{"compound": "In1 P1", "space_group": "F-43m, no. 216", "system": "full screw dislocation, Burgers vector 1/2⟨110⟩, line along ⟨110⟩, core structure: shuffle set, in the middle of a six-membered ring, dipole array with cores 20 Å apart", "method": "r²SCAN", "remark": "not checked against measurements", "smallest In-P bond distance in the core region [Å]": 2.50, "longest In–P bond length in the core [Å]": 2.76}